Simulation summary

- AlAs (110) surface, otherwise clean, reaction Ga(CH3)2* → GaCH3* + CH3* (decomposition of an adsorbed fragment; the group's CH3 moves to a surface Al atom that is three or more bonds from its site, and its Ga atom bonds to a surface As atom that is two bonds from its site) at two bonded surface atoms (Al-CH3 and As-Ga(CH3)2), periodic surface cell, 1.36 nm²: HSE06-D3(BJ)//r2SCAN+rVV10 (remark: not checked against measurements) reaction energy 0.49 eV, reaction energy to the product at the most stable site found -0.01 eV
- alpha-Al2O3 (space group R-3c), F on O's site next to La on Al's site, charge 0, spin 1/2, about C1 symmetry, nucleus: Al with 5 O at 1.78 to 2.07 Å, 2.79 Å from the atom with the most spin: PBEsol on HSE06 geometries (remark: this charge is never the stable one; the isotropic part lacks core polarization) ²⁷Al Fermi contact coupling A$_{iso}$ 80.8 MHz, ²⁷Al anisotropic hyperfine constant b (A∥ = a + 2b) 5.09 MHz
- rhombohedral TiBaO$_{3}$, Er$_\text{Ba}$ center: r²SCAN (remark: this charge state isn't settled) minimum Er–O interatomic distance in charge state 0 2.25 Å, Δr(Er) from the lattice site, q = 0 0.58 Å
- gaseous Si(O)HMe, name: hydrido(methyl)oxosilicon: binary-encounter-Bethe (BEB) theory on G0W0 levels//ωB97X-D3(BJ) (remark: not checked against measurements) total electron-impact ionization cross section at 100 eV 8.03 Å², total electron-impact ionization cross section at 200 eV 6.40 Å², total electron-impact ionization cross section at 500 eV 3.76 Å², total electron-impact ionization cross section at 1000 eV 2.28 Å²
- Ca,W-codoped polar orthorhombic Hf$_{0.5}$Zr$_{0.5}$O$_{2}$ (Pca2₁) with 3.12% Ca and 3.12% W on the cation sites, σ = 0, single SQS configuration, Hf$_{15}$Zr$_{15}$CaWO$_{64}$: r2SCAN+rVV10 W effective coordination number 6.3, average bond length of W 1.971 Å, O effective coordination number 3.3, average bond length of O 2.128 Å
- gold (111) surface, bare before adsorption, with 4.6 × 10¹⁴ F atoms/cm² adsorbed, 0.87 nm^2 surface supercell: RPBE//r2SCAN+rVV10 (remark: r2SCAN+rVV10 missed its lab check on level shifts) work function (WF) 6.21 eV, modification-induced work function change, ΔΦ 1.22 eV
- hydroxylated wurtzite ZnO(0001), with 5.6 bridging OH per nm², Sn atom (in C5H15N2Sn; bonded to 2 N and C, and to 2 O of the surface) of the adsorbed product of the step O-H* + SnMe(NMe2)3 → O-SnMe(NMe2)2* + HNMe2, coverage 0.92 per nm²: r2SCAN on r2SCAN+rVV10 geometries (remark: the slab has an unscreened polarization field; the product may have lower forms) net Bader charge of the tin atom in the ground state 2.12 e, QTAIM charge of Sn in the presence of the core hole, including the hole's charge 2.33 e, change in adsorbate Bader electron population from the ground state to the core-hole state (overestimates electron transfer) 0.33
- amorphous phase of In-Ga-Zn-O with 1:4:1 cation stoichiometry, O atom (bonded to 2 In and 1 Ga; 4.00 Å from the defect) at an O vacancy (charge 0; the missing O was bonded to 1 In and 2 Ga; nearest metals Ga at 1.3 Å, In at 1.9 Å, Ga at 2.0 Å, Zn at 3.3 Å and Ga at 3.4 Å): r²SCAN (remark: such values missed their lab check; a learned potential made the glass) ¹⁷O QCC (C_Q) 5.90 MHz, EFG asymmetry parameter η 0.36
- V_As near the In$_{0.5}$Al$_{0.5}$As/In$_{0.5}$Ga$_{0.5}$As(001) interface, with the In$_{0.5}$Al$_{0.5}$As pseudomorphic, 2.2 Å into the In0.5Al0.5As from interface 1, at a site bonded to 2 Al + 2 In, Fermi level at the VBM of In0.5Ga0.5As, against grey As: HISS (remark: one site in one model; includes a wider rearrangement of the stack; not checked against measurements) formation energy of the -2 charge state 6.34 eV
- reaction [Ge(OH)$_{6}$]²⁻ + C$_{2}$H$_{4}$O$_{3}$ ⇌ [Ge(C$_{2}$H$_{2}$O$_{3}$)(OH)$_{4}$]²⁻ + 2 H$_{2}$O in aqueous solution, ligand, in any protonation state: glycolate: ωB97M-V/SMD//B3LYP-D4 with 12 explicit outer waters (remark: not checked against measurements, and ωB97M-V/SMD's mean absolute error on binding constants is 2.5 log units) log K at 25 °C 11.8, standard Gibbs free energy change for the reaction at 25 °C -67.6 kJ/mol
- the second transition state in the aqueous cleavage of the Si-O bond of Si(CH=CH2)(CH3)2-OSiH3 (a cluster model of a silylated oxide or low-k film) by water (helped by H3PO4), 3 further explicit waters, etchant at 1 mol/L, associative path; at this point: Si-O breaks and 2 H transfers: ωB97M-V/SMD//B3LYP-D4 Wiberg bond order between the central Si and the leaving O 0.21, IAO charge on the central Si atom 1.49 e, leaving-oxygen IAO charge -0.87 e
- initially bare Ru(10-10), after adsorbing 6.5 I per nm², reaction 1/2 I2(g) → I(surface), 0.92 nm² cell: rev-vdW-DF2//r2SCAN+rVV10 (remark: r2SCAN+rVV10 missed its lab check; its electronic state is in doubt; r2SCAN+rVV10's magnetism here may be an artefact) avg. reaction energy, zero to current coverage -2.29 eV, coverage-averaged reaction energy, 4.4 nm⁻² → this coverage -1.94 eV
- carbon-doped t-ZrO$_{2}$ (P42/nmc), anion-site dopant fraction 1.56%, compensating oxygen-vacancy fraction 1.56% of O sites, fully relaxed Zr$_{32}$CO$_{62}$ supercell: r2SCAN+rVV10 density 6.065 g/cm3, effective infrared-active mode frequency 221 cm-1
- the gas-phase dissociative ionization e⁻ + Sc(allyl)3 → Sc(allyl)2⁺ + allyl + 2 e⁻: PBE0-D3(BJ)//ωB97X-D3(BJ) (remark: not checked against measurements) thermochemical onset at 0 K 8.12 eV
- HF$_{2}$⁻-induced Si–Si cleavage of SiF$_{3}$-SiH(SiH$_{3}$)$_{2}$ in water (cluster model for Si), associative pathway, 3 additional explicit waters, etchant concentration 1 mol/L: LC-ωPBE-D3(BJ)/SMD//B3LYP-D4 (remark: this method missed its lab check; in ωB97M-V/SMD it lies below a neighboring minimum, so is no barrier from that side) G(TS1) − G(separated reactants) for Si–F bond formation with H transfer at 25 °C 29.7 kJ/mol
- Al,Cl-codoped polar orthorhombic ZrO$_{2}$ (Pca2₁) with Al on 6.25% of cation sites and Cl on 3.12% of anion sites, 0 GPa, one Zr$_{30}$Al$_{2}$O$_{62}$Cl$_{2}$ quasirandom supercell, spatially uniform +P to −P switching, cross-plane oxygen motion through Pbcm: r2SCAN+rVV10 (remark: not checked against measurements) polarization switching barrier 119.6 meV per formula unit, reaction energy of polarization switching, E$_{final}$ − E$_{initial}$, without dopant rearrangement 0.2 meV per formula unit, P$_{s}$ = ΔP/2 along the c axis 73.7 μC cm⁻²
- S_As substitution at an As dangling-bond site (one As, one Ga and one In back-bond) near the Al$_{2}$O$_{3}$/As-terminated In$_{0.5}$Ga$_{0.5}$As(001) interface, in In$_{0.5}$Ga$_{0.5}$As, 1.3 Å from the lower As-terminated In$_{0.5}$Ga$_{0.5}$As(001)/Al$_{2}$O$_{3}$ interface (no. 2): TASK (remark: one site in one model; a metastable level in HSE06; the same calculation in HSE06 missed its lab check) defect transition level (0/-1) above E$_{V}$ of In$_{0.5}$Ga$_{0.5}$As 0.49 eV, defect transition level (-1/-2) above E$_{V}$ of In$_{0.5}$Ga$_{0.5}$As 0.43 eV
- HF$_{2}$⁻-mediated Si–N bond breaking in the Si(NH$_{2}$)$_{2}$(OH)-NHSiH$_{3}$ cluster model of silicon nitride in water, associative pathway, 4 additional explicit waters, etchant concentration 1 mol/L: ωB97M-V/SMD//B3LYP-D4 (remark: this method missed its lab check; probably overstates the barrier, as another protonated group would leave first; ωB97M-V's Si-N barriers are far below those from measured etch rates) largest free energy barrier at 25 °C measured from the reactants or any preceding minimum 72.5 kJ/mol, common logarithm of the transition-state theory (TST) rate per bond per second in 1 molar etchant at 25 °C 0.1, log10 of the bimolecular Eyring rate constant per bond (L mol⁻¹ s⁻¹, 25 °C, dilute limit) 6.0
- (2×2)-O_fcc/Pt(111) at θ_O = 0.25, C atom (in C9H15Pt; bonded to H, 2 C and Pt, and to Pt of the surface) of the adsorbed product of the step Pt(MeCp)Me3 → C9H15Pt* + H* (Pt(MeCp)Me3 dissociates at a C-H bond of the ring's methyl), θ = 0.94 nm⁻²: RPBE ΔSCF on r2SCAN+rVV10 geometries (remark: not checked against measurements; the program warned about the relaxation's electronic state; the product may have lower forms) core-level C 1s binding-energy shift (relative to C bonded to H, 2 C and Pt in gaseous Pt(MeCp)Me3, C-C 1.43 Å, C-Pt 2.33 Å, after adding the adsorbate-free surface's work function) -0.20 eV
- shorted ferroelectric capacitor whose RuO$_{2}$(110) electrodes meet the P4mm BaTiO$_{3}$(001) film with their O planes, 11 cation planes thick, ending in BaO, rutile RuO2 strained to fit the film, single domain, polarity named as it started, planes counted from the interface that the polarization points away from: r2SCAN+rVV10 (remark: not checked against measurements; the film didn't stay uniform, so its phase and any polarization are only the starting ones; an interface reacted) avg. cation Bader charge, cation plane no. 1 1.58 e, avg. cation Bader charge, cation plane no. 2 2.23 e, avg. cation Bader charge, cation plane no. 3 1.56 e, avg. cation Bader charge, cation plane no. 4 2.29 e, avg. cation Bader charge, cation plane no. 5 1.56 e, avg. cation Bader charge, cation plane no. 6 2.29 e
- pre-reactive complex in the gas-phase reaction of MoI$_{4}$ with (CH$_{3}$)$_{3}$CNH$_{2}$ forming Mo((CH$_{3}$)$_{3}$CNH)I3 and HI, spin triplet: PBE0-D3(BJ)//ωB97X-D3(BJ) (remark: not checked against measurements) enthalpy relative to the separated reactants at 298 K -87.1 kJ/mol
- atomic Cl on Al–Rh-terminated RhAl(110) in the presence of 5.9 preadsorbed Cl per nm², cell cross-section 1.01 nm^2: r2SCAN+rVV10//rev-vdW-DF2 (remark: the same calculation in rev-vdW-DF2 missed its lab check on clean surfaces) binding energy to the surface (negative if bound) -2.99 eV, change in adsorbate binding energy from the clean surface (positive = weakened, negative = strengthened) 0.70 eV
- an extra Co atom in amorphous Nb2O5, charge +2, mean over cells: DD-PBE0 on r2SCAN geometries (remark: not checked against measurements; a learned potential made the glass) overall barrier to travel 10 Å from the most stable position 1.43 eV
- (001)-oriented polar orthorhombic Hf$_{0.5}$Zr$_{0.5}$O$_{2}$ (space group Pca2_1) between short-circuited (110)-oriented tungsten electrodes, 8 cation planes thick, ordered alloy, bcc W strained to fit the film, abrupt single-domain model, polarization counted from cubic fluorite, with Ti in place of all the outermost cations at its top interface, polarized toward the top interface: RPBE on r2SCAN+rVV10 geometries (remark: not checked against measurements) change in conduction band offset at the top electrode relative to the stoichiometric interface 0.13 eV